| crystal | case | method | remark | isotropic component of the ¹⁷O hyperfine tensor [MHz] | ¹⁷O hyperfine coupling Axx (smallest-magnitude principal value) [MHz] | intermediate-magnitude principal value of the ¹⁷O hyperfine tensor [MHz] | largest-magnitude principal component of the oxygen-17 hyperfine interaction [MHz] |
|---|---|---|---|---|---|---|---|
| amorphous InGaZnO4 (cooled at 270 K/ps) | O atom (neighbours Ga at 1.84 Å (which has 2 O), Ga at 1.94 Å (5 O), In at 2.18 Å (6 O); 2.68 Å from the defect) at an O vacancy holding one H (charge 0; as H on metal; the missing O was bonded to 1 In, 1 Ga and 1 Zn; nearest metals Ga at 1.3 Å, Zn at 2.2 Å, In at 2.3 Å, In at 3.1 Å and Ga at 3.5 Å) | LAK on r2SCAN geometries | not checked against measurements; a learned potential made the glass; it may ionize in a larger cell; this form is never the stable one in HSE06 | -49.0 | -36.0 | -36.6 | -74.5 |